GeSnO4 (Cmmm), (010) surface plane, 10.0 Å thick film
functional: rev-vdW-DF2
IP: 7.36 eV